Formula	Symmetry	System	Theory	Remark	Result
MoW3Ge2Si6	Pm	neutral silicon vacancy (next to 4 Ge, 1 Mo, 1 Si and 4 W), 24-atom supercell	r2SCAN	-	density of states within about 0.4 eV of the Fermi level 0.358 states/eV per atom
iron(II) pyroborate (Fe2B2O5)	P-1	neutral iron on the boron site (site 1 of 2), 36-atom supercell	LDA	-	density of states within about 0.4 eV of the Fermi level 0.404 states/eV per atom; spin polarisation near the Fermi level -78.31 %; net spin moment of the cell 37 μB; largest spin moment on one atom 3.757 μB
Sc2PTe2	R-3m	-	HSE06+D3(BJ)	-	density of states within about 0.2 eV of the Fermi level 0.371 states/eV per atom
ZnCuPt2	I4/mmm	(100) surface plane, film thickness 4.0 Å	r2SCAN+SOC	doubtful: it includes the strain energy of another functional's geometry	surface energy 1.94 J/m2
Co4La2SiGeN2	Amm2	-	HSEsol	-	magnetic moment 0.75 μB/atom
Ti3V2CN4	I4mm	neutral V vacancy (next to 6 N), 50-atom cell, from the pure elements	PBEsol	-	formation energy 1.73 eV
CrMo7N8	P3m1	-	PBEsol	-	density of states within about 0.4 eV of the Fermi level 0.434 states/eV per atom
AuPd2Pt9	P4/mmm	nickel on the platinum site (site 3 of 4), 1/36 substitution	r2SCAN+rVV10	doubtful: it includes the strain energy of another functional's geometry	substitution energy -0.05 eV
Sc2GeTe	P6_3/mmc	phosphorus on the germanium site, 1/8 substitution	BEEF-vdW	-	density of states within about 0.4 eV of the Fermi level 0.313 states/eV per atom
BiY2Te	R-3m	-	HSE06	doubtful: it includes the strain energy of another functional's geometry	formation energy -1.36 eV/atom
Ni7As2Te	I4/mmm	(100) surface plane, film thickness 7.6 Å	LDA	-	density of states within about 0.2 eV of the Fermi level 0.799 states/eV per atom
La3Ir7Pd2	C2/m	-	PBEsol	-	density of states within about 0.4 eV of the Fermi level 0.827 states/eV per atom